DFT results

crystal, symmetry, case, theory, remark, result
amorphous Ga-Zn-O with Ga:Zn = 1:1, -, "Zn atom (bonded to 4 O; 2.59 Å from the defect) at an O vacancy holding two H (charge +2; as one H on metal and a hydroxyl; the missing O was bonded to 2 Ga and 1 Zn; nearest metals Ga at 1.8 Å, Zn at 2.2 Å, Ga at 2.9 Å, Zn at 3.1 Å and Ga at 3.2 Å)", r2SCAN meta-GGA, "not checked against measurements; a learned potential made the glass; without the cell's charged background, about 0.2 eV higher per unit of positive charge; with the core hole its sign may differ", initial-state Zn 1s binding-energy shift (relative to its element's mean in the defect-free film) 0.03 eV; initial-state Zn 1s binding-energy shift (relative to the same atom without the defect) 0.31 eV
P migration toward the Si/Ti-terminated (0001) face of Ti5Si3 from just beneath it, -, "2.1 P atoms/nm², from the lowest-energy site at a depth of 2.15–4.3 Å to the lowest-energy site within 2.15 Å below the surface", r²SCAN+rVV10 + harmonic transition-state theory on rescaled rev-vdW-DF2 geometries and vibrations, not checked against measurements; the slab may have a lower magnetic state, log10 of the rate constant in s⁻¹ (200 °C) -25.5; log10 of the rate constant in s⁻¹ (300 °C) -18.7; log10 of the rate constant in s⁻¹ (400 °C) -14.0
adsorbed HCHO → adsorbed CH2 + adsorbed O on Ru(0001) bearing 3.1 Me-amd ligands per nm², -, "1.59 nm² cell, Me-amd: N,N'-dimethylacetamidinate", r²SCAN+rVV10//rev-vdW-DF2, the same calculation in rev-vdW-DF2 missed its lab check on clean surfaces' barriers, activation barrier from the adsorbed reactant 0.93 eV; reverse activation barrier from the separately adsorbed products 2.10 eV
Cu, Fm-3m, "ordered alloy with Ir on 1 of 16 Cu sites, neutral Cu15Ir cell of symmetry Im-3m, in tension along [110], other stresses relaxed", r2SCAN meta-GGA, -, "transverse strain (along [001], at 8.8% tensile strain) -8.8 %; transverse strain (along [001], at 10% tensile strain) -10.6 %"
free-standing (101) slab of tetragonal (P42/nmc) Hf0.5Zr0.5O2 with 3 cation layers, -, "indexed using lattice parameters 3.6, 3.6 and 5.2 Å, alternating planes of hafnium and zirconium, uptake of 4 H2O per 45 Å² cell on each face", r²SCAN+rVV10, not checked against measurements; it may have no barrier to the lower form; only metastable, energy above the lowest structure found for this film 30 meV per cation
"threefold-coordinated Ge atom with one dangling bond and three Ge neighbours, near the interface between HfO2 and Ge(001)", -, "0.6 Å into the Ge from interface 1, the upper (001) face of Ge against HfO2, total charge +1, reaction: Ge-H → bare Ge + H in a nearby bond", HSE06 hybrid DFT, "one path at one site in one model; a route with other bond changes is lower; an end point may not be fully relaxed; may include a change elsewhere in the stack; the climb out of an intermediate well exceeds this barrier; more than one step, with one saddle converged; not checked against measurements", reverse barrier 0.57 eV
"Ge–Ge bond breaking in GeH(GeH3)2–GeH3 by neutral HF accompanied by H3O⁺ in aqueous medium, a molecular model of germanium", -, "3 more H2O in the explicit shell, preassociated etchant at 1 mol/L, dissociative (bond breaks first)", r²SCAN-D4/SMD//B3LYP-D4, this method missed its lab check; the change with temperature is unreliable; ωB97M-V's barriers for Ge and SiGe are far above those from measured etch rates, "log10 of the Eyring rate per bond in s⁻¹ (80 °C, 1 mol/L of preassociated etchant) -12.9"
"monolayer of MoS2, then modified (S replaced by Cl: 2.9 per nm²)", -, "recoil ejection of MoCl2 from the surface, kick along the outward normal to the group MoCl2 as a whole with ligands that it shared with its neighbours, which has 4 Mo-S and 4 Cl-Mo bonds to the surface and whose Mo lies 1.90 Å below the highest atom, 1.40 nm² cell at 0 K", RPBE on r²SCAN geometries, not checked against measurements, frozen-atom removal energy (to take neutral MoCl2 far away with every atom frozen) 8.20 eV
cubic Y2O3, Ia-3, "Zn on Y's site, on the Y site with 6 O neighbours at a mean 2.28 Å, net spin 0 μB at charge -1 and 1 μB at charge -2", HSE06 hybrid DFT, it has rearranged away from the named sites; one charge is never the lowest (negative U); one vibration describes it poorly; such values missed their lab check, "Huang Rhys factor (charge -1, from the geometry of charge -2) 89; effective phonon energy (charge -1, along the -1/-2 configuration coordinate) 17 meV; effective phonon energy (charge -2, along the -1/-2 configuration coordinate) 22 meV"
clean Si(001)-2×1, -, "band of the symmetric B-H stretch of BH2 bonded to C and Si (one mode per cell) at the reacting site after the step BH3(g) → BH2* + H* (at the two atoms of one dimer (bare Si and bare C)), 2.4 nm² cell", r²SCAN+rVV10, the product may have lower forms, harmonic wavenumber 2531 cm-1; anharmonic wavenumber (Morse estimate) 2429 cm-1; harmonic wavenumber with D in place of H 1834 cm-1
interstitial H near the Al2O3/As-terminated GaAs(001) interface, -, "7.3 Å into the GaAs from interface 2, the lower As-terminated (001) face of GaAs against Al2O3, bonded to 1 As + 1 Ga at charge +1, bonded to 1 Ga at charge -1", TASK, one site in one model; a metastable level in HSE06; the same calculation in HSE06 missed its lab check, transition level above valence band of GaAs (+1/0) 1.06 eV
bare Ir(111), -, "surface Ir atom (bonded to 9 Ir, and to 2 C of the adsorbate; 0.2 Å above the adsorbate-free surface's top heavy atom) beside intact adsorbed (1,3-cyclohexadiene)(methylcyclopentadienyl)iridium, coverage 0.98 per nm²", PBEsol ΔSCF on r²SCAN+rVV10 geometries, "its lab check passed, but had no case like this; partly dissociated, with a bond stretched by over 18%", "core-level Ir 4f7/2 binding energy (from the Fermi level, calibrated to one measured line) 60.65 eV; core-level Ir 4f7/2 binding-energy shift (relative to the substrate's own line) -0.16 eV"
intermetallic ScAl, Pm-3m, "calcium diffusing by the vacancy mechanism, from substitutional Ca on the Al sublattice plus an Al vacancy, the most stable pair having Ca on an Sc site", r2SCAN meta-GGA, not checked against measurements; the host rearranges differently round the pair and the lone vacancy, solute-vacancy binding energy (positive if they attract) 0.37 eV
the reaction CH3CH2I* → C2H5* + I* on Mo(110) precovered with 2.9 (CH3)3CN per nm², -, 1.75 nm² cell, harmonic transition-state theory on RPBE//rev-vdW-DF2, -, "log10 of the backward rate constant in s⁻¹ (300 °C, per site at unit coverages) -3.3"
the aqueous oxidation of the Si-C bond of Si(OH)2F-CH2SiH3 (a cluster model of SiC or SiCO) by H2O2 with F⁻, -, "3 further explicit waters, etchant at 1 mol/L, its parts already together, multistep oxidation", PBE0-D3(BJ)/SMD//B3LYP-D4, this method missed its lab check; the change with temperature is unreliable, "log10 of the Eyring rate per bond in s⁻¹ (80 °C, 1 mol/L of preassociated etchant) -7.3"
ferroelectric orthorhombic HfO2, -, "fluorine dopant on an oxygen site paired with an aluminum dopant on a hafnium site (F_O–Al_Hf), charge -1, spin 1/2, on the O site with 3 Hf at a mean 2.10 Å, about C1 symmetry, nucleus: Al with 5 O at 1.89 to 2.00 Å and 1 F at 1.94 Å, part of the defect, 3.94 Å from the atom with the most spin", DD-PBE0 on HSE06 geometries, this charge is never the stable one; the electron may be partly the host's own; the isotropic part lacks core polarization, isotropic ²⁷Al hyperfine coupling a -1.16 MHz; axial ²⁷Al hyperfine coupling b (A∥ = a + 2b) -0.35 MHz